Calculated properties

Sn3Ge5Se8 in #8, ordering with Cm symmetry, 75% of pairs unlike; rev-vdW-DF2; volume: 25.0 Å³ per atom
K2TiBr4I2 in C2/m; GGA-PBEsol; volume: 33.1 Å³ per atom